ωB97M-V//r²SCAN+rVV10 run on amorphous SiO2 with 4.1 OH per nm², reaction [C4H9O3P]H* + Mo(NtBu)2(NMe2)2 → [C4H9O3P]Mo(NtBu)2(NMe2)* + HNMe2 (Mo(NtBu)2(NMe2)2 = bis(tert-butylimido)bis(dimethylamido)molybdenum) at a full inhibitor layer of butylphosphonic acid (bound by BuPO3H2 + OH* → PC4H10O3* + H2O; 3.4 per nm²), 1.45 nm² cell (remark: not checked against measurements; from a constrained structure, not a true saddle; one patch of a glass that a learned potential made; the slab has a lower form) finished: TS energy relative to separated reactants = -1.07 eV